Computed values

N vacancy close to the interface between SiO2 and the underlying Si3N4, 3.1 Å into the amorphous Si3N4 from interface 1, at a site bonded to 3 Si by HSE06 hybrid DFT (remark: one site in one model; this method missed its lab check) → vertical trap level ET − EV(a-Si3N4) for charge 0 → -1 3.78 eV, E_relax after vertical transition (0 → -1) 1.15 eV, vertical trap level ET − EV(a-Si3N4) for charge -1 → 0 1.48 eV, E_relax after vertical transition (-1 → 0) 1.15 eV, total mass-weighted displacement, 0/-1 3.7 amu^½ Å